Computed values

rev-vdW-DF2 gives CH4/Rh(100) a zero-point energy change on adsorption of 0 eV, a net Bader charge on the adsorbate of -0.01 e, a work function change on adsorption (one adsorbate per 1.16 nm²) of -0.18 eV and a highest harmonic wavenumber of the adsorbate of 3061 cm-1. rev-vdW-DF2 gives Al(CH3)ClI adsorbed on Al-terminated D023-ZrAl3(110) (remark: some starts fell apart, so it may be short-lived) a zero-point energy change on adsorption of 0 eV, a net Bader charge on the adsorbate of -1.04 e, a work function change on adsorption (one adsorbate per 1.47 nm²) of 0.32 eV and a highest harmonic wavenumber of the adsorbate of 3008 cm-1.